Computed values

- HfTiN (Cmmm), (010) surface plane, t$_{film}$ = 3.7 Å: r²SCAN theoretical band gap 0.00 eV
- GeSc$_{2}$SeTe$_{3}$ (Imm2): HSE06 theoretical band gap 0.97 eV